| Compound | Space group | Method | Result |
|---|---|---|---|
| FeU2Se5 | C2/c, No. 15 | DFT-r2SCAN | second-order elastic constant C44 40.5 GPa; second-order elastic constant C55 42.7 GPa; second-order elastic constant C66 31.9 GPa; second-order elastic constant C15 2.5 GPa; second-order elastic constant C25 -1.0 GPa; second-order elastic constant C35 1.0 GPa |
| CsMgAsO4 | R-3, No. 148 | DFT-r2SCAN | cesium 5p occupation number per atom 5.9; cesium 5p band centre (filled states only, valence band top at zero) -6.18 eV; arsenic 4s occupation number per atom 0.5; arsenic 4s band centre (filled states only, valence band top at zero) -7.87 eV; arsenic 4p occupation number per atom 1.2; arsenic 4p band centre (filled states only, valence band top at zero) -4.14 eV |
| Hf3Pt12Zn | P4/mmm, No. 123 | DFT-r2SCAN | average Bader charge of Hf 2.00 e; average Bader charge of Pt -0.56 e; average Bader charge of Zn 0.76 e |
| Ca6Si2ON | Fm-3m, No. 225 | DFT-r2SCAN | orbital-resolved DOS at EF for Ca 3d (eV⁻¹ per Ca atom) 0.28; orbital-resolved DOS at EF for Si 3p (eV⁻¹ per Si atom) 1.50; orbital-resolved DOS at EF for O 2p (eV⁻¹ per O atom) 0.027; orbital-resolved DOS at EF for N 2p (eV⁻¹ per N atom) 0.077 |
| ZrIn2Al | P4/mmm, No. 123 | DFT-r2SCAN | reflectance at 450 nm 56 %; reflectance at 550 nm 54 %; reflectance at 633 nm 53 %; reflectance at 650 nm 52 % |
| FeAl2S4 | I-4 | DFT-r2SCAN | volume 21.1 Å3/atom |
| DyAgSi | P-62m, No. 189 | DFT-r2SCAN | interband imaginary permittivity ε″ at 3 eV 20; interband imaginary permittivity ε″ at 5 eV 7.7 |
| Na3Cd2TcO6 | C2/m | DFT-r2SCAN | theoretical direct band gap 0.40 eV |